Calculated properties

DFT-r2SCAN predicts that P in a void of the film (site 2, with 1 Ti and 4 Si as neighbours) at a contact of amorphous Ti0.50Si0.50 on Si, sample 1 has a volume added by the dopant of 9.98 Å³, an energy left once the dopant is taken out of 0.00064 eV and a volume change left once the dopant is taken out, in size of 0.026 Å³.
DFT-r2SCAN gives Ga for Si in plane 2 (site 3, with 4 Si as neighbours) at a contact of amorphous Zr0.50Si0.50 on Si, sample 1 a volume added by the dopant of -0.987 Å³, an energy left once the dopant is taken out of 0.00068 eV and a volume change left once the dopant is taken out, in size of 0.14 Å³.
DFT-r2SCAN predicts that silicon contacted by amorphous Mo<sub>0.33</sub>Si<sub>0.67</sub> (sample 1) with In in place of Si at site 1 of plane 2 (4 neighboring Si atoms) has a volume added by the dopant of 7.15 Å³, an energy left once the dopant is taken out of 0.0011 eV and a volume change left once the dopant is taken out, in size of 0.13 Å³.
DFT-r2SCAN gives Al for Si in plane 4 (site 1, with 1 Ge and 3 Si as neighbours) at a contact of amorphous Ti0.50(Si,Ge)0.50 on Si0.5Ge0.5, sample 3 a volume added by the dopant of -1.07 Å³, an energy left once the dopant is taken out of 0.0022 eV and a volume change left once the dopant is taken out, in size of 0.75 Å³.
DFT-r2SCAN gives silicon contacted by amorphous Ti<sub>0.33</sub>Si<sub>0.67</sub> (sample 1) with Ga in place of Si at site 1 of plane 4 (4 neighboring Si atoms) a volume added by the dopant of -0.508 Å³, an energy left once the dopant is taken out of 0.00052 eV and a volume change left once the dopant is taken out, in size of 0.25 Å³.
DFT-r2SCAN gives Si<sub>0.5</sub>Ge<sub>0.5</sub> contacted by amorphous Ti<sub>0.50</sub>(Si,Ge)0.50 (wide sample 2) with Sn in place of Ge at site 8 of plane 5 (neighboring atoms: 1 Ge, 3 Si) a volume added by the dopant of 6.20 Å³, an energy left once the dopant is taken out of 0.0015 eV and a volume change left once the dopant is taken out, in size of 0.085 Å³.
DFT-r2SCAN gives sample 4 of the Si/amorphous Ti<sub>0.33</sub>Si<sub>0.67</sub> junction with Si replaced by Sb at site 13 of the film (neighbour shell of 5 Ti and 4 Si) a volume added by the dopant of 9.04 Å³, an energy left once the dopant is taken out of 0.0011 eV and a volume change left once the dopant is taken out, in size of 0.11 Å³.
DFT-r2SCAN predicts that S for Si in the film (site 6, with 7 Ti and 2 Si as neighbours) at a contact of amorphous Ti0.50Si0.50 on Si, wide sample 3 has a volume added by the dopant of 2.87 Å³, an energy left once the dopant is taken out of 0.0016 eV and a volume change left once the dopant is taken out, in size of 0.074 Å³.
DFT-r2SCAN gives As for Si in the film (site 1, with 2 Ti and 4 Si as neighbours) at a contact of amorphous Ti0.50Si0.50 on Si, wide sample 4 a volume added by the dopant of 4.02 Å³, an energy left once the dopant is taken out of 0.00076 eV and a volume change left once the dopant is taken out, in size of 0.078 Å³.
DFT-r2SCAN predicts that sample 15 of the Si/amorphous Ti<sub>0.50</sub>Si<sub>0.50</sub> junction with Si replaced by Sn at site 7 of the film (neighbour shell of 7 Ti and 1 Si) has a volume added by the dopant of 3.16 Å³, an energy left once the dopant is taken out of 0.0060 eV and a volume change left once the dopant is taken out, in size of 0.73 Å³.
DFT-r2SCAN predicts that sample 10 of silicon contacted by amorphous Ti<sub>0.50</sub>Si<sub>0.50</sub> with the Si atom at site 2 of plane 1 (adjacent to 2 Ti and 2 Si) replaced by Al has a volume added by the dopant of 1.67 Å³, an energy left once the dopant is taken out of 0.00061 eV and a volume change left once the dopant is taken out, in size of 0.046 Å³.
DFT-r2SCAN gives Se for Si in the film (site 10, with 5 Ti and 4 Si as neighbours) at a contact of amorphous Ti0.50Si0.50 on Si, sample 24 a volume added by the dopant of 4.73 Å³, an energy left once the dopant is taken out of 0.00048 eV and a volume change left once the dopant is taken out, in size of 0.079 Å³.
DFT-r2SCAN predicts that the boron dopant at void site 1, surrounded by 2 Ti and 4 Si atoms, in an amorphous Ti<sub>0.50</sub>Si<sub>0.50</sub> contact layer on silicon (wide sample 8) has a volume added by the dopant of 4.91 Å³, an energy left once the dopant is taken out of 0.0023 eV and a volume change left once the dopant is taken out, in size of 0.0091 Å³.
DFT-r2SCAN predicts that Se replacing Ge in layer 3 at an amorphous Ti<sub>0.62</sub>(Si,Ge)0.38 contact to Si<sub>0.5</sub>Ge<sub>0.5</sub> (sample 3, site 3, nearest neighbours: 1 Ti, 1 Ge, 2 Si) has a volume added by the dopant of 0.783 Å³, an energy left once the dopant is taken out of 0.00025 eV and a volume change left once the dopant is taken out, in size of 0.21 Å³.
DFT-r2SCAN predicts that sample 3 of the Si/amorphous Mo<sub>0.33</sub>Si<sub>0.67</sub> junction with Si replaced by Sb at site 1 of the film (neighbour shell of 2 Mo and 2 Si) has a volume added by the dopant of 4.59 Å³, an energy left once the dopant is taken out of 0.0022 eV and a volume change left once the dopant is taken out, in size of 0.047 Å³.
DFT-r2SCAN gives As for Si in plane 1 (site 1, with 1 Mo and 4 Si as neighbours) at a contact of amorphous Mo0.33Si0.67 on Si, sample 1 a volume added by the dopant of 4.27 Å³, an energy left once the dopant is taken out of -0.00036 eV and a volume change left once the dopant is taken out, in size of 0.67 Å³.